Computed values

| Formula | Symmetry | Case | Theory | Remark | γ_surf [J/m2] |
|---|---|---|---|---|---|
| tetragonal YScN2 (yttrium scandium nitride) | I4_1/amd | (001) face, thickness t = 11.6 Å | r2SCAN meta-GGA | - | 1.2 |
| Ca2CuO2Cl2 | I4/mmm | (100) surface, 7.6 Å film | DFT (PBEsol) | - | 0.8 |
| (010) orthorhombic ordered Hg0.5Zn0.5S surface | Pmc2_1 | thickness t = 13.8 Å | r2SCAN meta-GGA | - | 0.3 |
| ZrIrPdAl | F-43m | (110) surface, 6.7 Å film | PET-OMat-S (machine-learned potential) | - | 1.4 |
| (100) tetragonal CdPb4S3Se2 surface | I4mm | thickness t = 4.2 Å | r2SCAN meta-GGA | - | 0.2 |
| (100) tetragonal intermetallic Fe4Co4Ni5 surface | I4/m | thickness t = 13.4 Å | MEAM (force field) | - | 2.3 |
| (110) tetragonal intermetallic MgRh2Al surface | P4/mmm | thickness t = 6.4 Å | r²SCAN+SOC | - | 2.0 |
| (001) monoclinic intermetallic Hf2Ni3Cu4 surface | C2/m | thickness t = 6.0 Å | SG4 | doubtful: it includes the strain energy of another functional's geometry | 1.9 |